Q: What does DFT-r2SCAN give for RhPtAl (space group Pnma)?
A: The Fermi-level density of states g(EF) in the presence of SOC is 0.63 per eV per atom and the cohesive energy Ec including the spin-orbit interaction is 5.49 eV per atom.

Q: What does DFT-r2SCAN give for Sr₈Mn₂FeN₈ (space group C2/m)?
A: The DOS at the Fermi level is 0.21 per eV per atom.

Q: What does DFT-r2SCAN give for NiRh₂ (space group P4/nmm)?
A: The main component Vzz of the EFG tensor at Ni is -2.21 ×10²¹ V/m², the asymmetry parameter of the electric field gradient at Ni is 0.00, the magnitude of CQ(Ni) is 8.64 MHz and the frequency of the uppermost Ni NQR line is 4.32 MHz.

Task: estimate the DFT-r2SCAN result for Zr3VIn2C2 (space group P3m1) (remark: metallic, and in good metals electrons carry most of the heat).
Answer: electronic thermal conductivity from the Wiedemann–Franz law at 300 K 25 W/(m·K), bulk-to-shear modulus ratio 1.39, longitudinal wave speed cL 5.87 km s⁻¹, transverse elastic wave velocity vt 3.55 km s⁻¹, average sound speed v_avg 3.93 km s⁻¹, Debye temperature θD 452 K and lower limit of lattice thermal conductivity 1.1 W/(m·K)

Task: estimate the DFT-r2SCAN result for HfTi₂GaC (space group P4/mmm).
Answer: PDOS(EF) of hafnium 5d orbitals per eV per atom of Hf 0.59, PDOS(EF) of titanium 3d orbitals per eV per atom of Ti 0.91, PDOS(EF) of gallium 4s orbitals per eV per atom of Ga 0.004, PDOS(EF) of gallium 4p orbitals per eV per atom of Ga 0.051 and PDOS(EF) of carbon 2p orbitals per eV per atom of C 0.042

Q: What does DFT-r2SCAN give for CaRh3SnGe (space group P-6m2)?
A: The main component Vzz of the EFG tensor at Sn is -14.3 ×10²¹ V/m², the asymmetry parameter of the electric field gradient at Sn is 0.00, the main component Vzz of the EFG tensor at Ge is -10.3 ×10²¹ V/m², the asymmetry parameter of the electric field gradient at Ge is 0.00, the magnitude of CQ(Ge) is 48.8 MHz and the frequency of the uppermost Ge NQR line is 8.13 MHz.

Q: What does DFT-r2SCAN give for Sc₅Pt₂As (space group I4/mcm)?
A: The hyperbolic window width is 0.00 eV and the ⟨ε2^inter⟩ (800–2500 nm) is 39.

Q: What does DFT-r2SCAN give for Pd₁₃Te₃ (space group Fd-3m) (remark: metallic, and in good metals electrons carry most of the heat)?
A: The electronic thermal conductivity from the Wiedemann–Franz law at 300 K is 16 W/(m·K), the bulk-to-shear modulus ratio is 6.16, the longitudinal wave speed cL is 4.01 km s⁻¹, the transverse elastic wave velocity vt is 1.46 km s⁻¹, the average sound speed v_avg is 1.66 km s⁻¹, the Debye temperature θD is 195 K and the lower limit of lattice thermal conductivity is 0.60 W/(m·K).

Q: What does DFT-r2SCAN give for Sc₅Ag₄Ga (space group P4/mmm)?
A: The ε2^inter(3 eV) is 9.1 and the ε2^inter(5 eV) is 7.3.

Q: What does DFT-r2SCAN give for ScNi₂P₂ (space group P-3m1)?
A: The shear elastic modulus is 56.9 GPa, the Young's modulus (Y) is 150 GPa, the ν is 0.32, the calculated density is 5.20 g/cm^3, the hydrostatic bulk modulus is 139 GPa and the universal anisotropic index is 0.37.

Q: What does r²SCAN+rVV10 give for BiIn₂Te₄ (space group I4/m)?
A: The magnitude of CQ(In) is 46.7 MHz, the frequency of the uppermost In NQR line is 7.79 MHz, the main component Vzz of the EFG tensor at Te is -18.4 ×10²¹ V/m² and the asymmetry parameter of the electric field gradient at Te is 0.49.

Q: What does DFT-r2SCAN give for Y₂RhCu (space group P2₁/m)?
A: The main component Vzz of the EFG tensor at Rh is 4.46 ×10²¹ V/m², the asymmetry parameter of the electric field gradient at Rh is 0.38, the main component Vzz of the EFG tensor at Cu is 3.73 ×10²¹ V/m², the asymmetry parameter of the electric field gradient at Cu is 0.92, the magnitude of CQ(Cu) is 19.8 MHz and the frequency of the uppermost Cu NQR line is 11.2 MHz.

Q: What does DFT-r2SCAN give for Sr₅Mg₂Zn (space group Pbam)?
A: The logarithmic volume derivative of the magnetic moment is 1.28 and the hydrostatic bulk modulus is 17.4 GPa.

Q: What does DFT-r2SCAN give for Ra₂PdO₃ (space group Immm)?
A: The Pd 4d PDOS per atom integrated over occupied states is 8.6, the centre of gravity of the occupied Pd 4d states with respect to the top of the valence band is -2.77 eV, the O 2p PDOS per atom integrated over occupied states is 5.3 and the centre of gravity of the occupied O 2p states with respect to the top of the valence band is -2.56 eV.

Task: estimate the r²SCAN shifted to the HSE06 gap result for KNaF2 (space group R-3m).
Answer: energy at which direct absorption first reaches 1 per micrometre 8.35 eV, theoretical energy difference ΔE (absorption onset minus band gap) 0.03 eV, energy at which direct absorption first reaches 10 per micrometre 8.92 eV, coefficient of direct absorption for 589 nm light 0.00 per μm and ideal solar conversion efficiency of a 0.5 micron thick PV cell without phonon-assisted absorption 0.0 %

Task: estimate the r²SCAN+rVV10 result for AgGaSe₂ (space group Pmn2₁).
Answer: ΔHf -0.42 eV per atom
When AgGaSe2 (I-42d) is measured, the formation enthalpy is -239.4 kJ/mol (298 K, EMF).

Task: estimate the DFT-r2SCAN result for NaCe3S6 (space group Cmc21).
Answer: minimum cerium–sulfur bond distance d_min 2.69 Å and minimum sodium–sulfur bond distance d_min 2.70 Å

Q: What does r²SCAN+rVV10 give for Th4Os2Br3 (space group P-3m1)?
A: The Fermi-level density of states g(EF) in the presence of SOC is 0.57 per eV per atom.

Task: estimate the DFT-r2SCAN result for Ba₄ScNb₃O₁₂ (space group Im-3m).
Answer: plasma frequency ωp 3.05 eV, RMS Fermi velocity 4.31 ×10⁵ m/s, resistivity–mean free path product (ρλ) 23.0 ×10⁻¹⁶ Ω m² and current spin polarization 15 %

Q: What does DFT-r2SCAN give for KGe3SbO9 (space group P-6c2)?
A: The Sb 5s PDOS per atom integrated over occupied states is 0.6, the centre of gravity of the occupied Sb 5s states with respect to the top of the valence band is -8.19 eV, the Sb 5p PDOS per atom integrated over occupied states is 1.1, the centre of gravity of the occupied Sb 5p states with respect to the top of the valence band is -4.67 eV, the O 2p PDOS per atom integrated over occupied states is 5.1 and the centre of gravity of the occupied O 2p states with respect to the top of the valence band is -2.15 eV.

Task: estimate the DFT-HSE06 result for Y₆BiSe₄ (space group Cmcm).
Answer: theoretical E_gap 0.00 eV

Q: What does DFT-r2SCAN give for Y₄Pt (space group I4/m)?
A: The ΔHf is -0.53 eV per atom.

Q: What does r²SCAN+rVV10 give for Cu₆MnTaTe₈ (space group P-4m2)?
A: The largest sphere-integrated spin magnetisation is 3.59 μ_B.

Task: estimate the DFT-r2SCAN result for InGaAl₂S₆ (space group C2/c).
Answer: cell volume per atom 23.2 Å^3/atom